Relaxed structures from a DFT study of the gas-phase ligand exchange Ta(CH3)3Cl2 + GeH4 → TaH(CH3)3Cl + GeH3Cl

They can include metastable forms and fragments. Learned potentials proposed many of the starting structures.

The reactants' complex (3 C, 2 Cl, 1 Ge, 13 H and 1 Ta atoms, singlet), relaxed in ωB97X-D3(BJ):
20
pbc="F F F"
Ta -0.463 0.849 -0.347
C 1.638 1.125 -0.031
H 1.817 2.216 -0.045
H 2.224 0.679 -0.851
H 1.989 0.72 0.93
C -1.772 2.481 0.104
H -1.927 3.162 -0.744
H -2.747 2.075 0.427
H -1.352 3.048 0.953
C -1.32 -0.942 -1.151
H -2.29 -0.652 -1.598
H -0.692 -1.354 -1.957
H -1.497 -1.718 -0.393
Cl -0.181 1.626 -2.522
Cl -0.76 0.094 1.834
Ge 1.463 -2.681 1.087
H 2.395 -3.875 0.829
H 2.041 -1.811 2.208
H 1.366 -1.851 -0.201
H 0.069 -3.189 1.469
